{"compound": "Fe4Co3 (11-20)", "space_group": "R-3m, #166", "method": "RPBE", "adsorption energy of O by RPBE [eV]": -0.522}
{"compound": "HfTaRe (121)", "space_group": "Imma, #74", "method": "RPBE", "adsorption energy of O by RPBE [eV]": -3.262}
{"compound": "Pd3Se4 (111)", "space_group": "Fd-3m, #227", "method": "RPBE", "adsorption energy of O by RPBE [eV]": 1.95}
{"compound": "ZrGe", "space_group": "Pnma", "system": "(210) surface, slab: large", "method": "RPBE", "adsorption energy of O by RPBE [eV]": -0.76}
{"compound": "Hf3S (010)", "space_group": "Cmcm, #63", "method": "RPBE", "adsorption energy of O by RPBE [eV]": -3.34}
{"compound": "sulvanite copper tantalum telluride (100)", "method": "RPBE", "adsorption energy of O by RPBE [eV]": 1.18, "adsorption energy of CO by RPBE [eV]": -1.16, "adsorption energy of O less that of CO by RPBE [eV]": 2.34}
{"compound": "VFe14Ge (001)", "space_group": "Cmmm, #65", "method": "RPBE", "adsorption energy of O by RPBE [eV]": -0.861}
{"compound": "MnNb4S8 (0001)", "space_group": "P63/mmc, #194", "method": "RPBE", "adsorption energy of O by RPBE [eV]": 1.10, "adsorption energy of CO by RPBE [eV]": -0.87, "adsorption energy of O less that of CO by RPBE [eV]": 1.97}